We ran HSE on fluorine in an interstitial position in m-hafnia (net spin 1 μB at charge 0 and 0 μB at charge -1, in a metastable form at charge 0) (remark: the host also self-traps holes; such energies were too low in their lab check) and found that its vertical optical transition energy for hole ionization at q = 0 is 2.90 eV.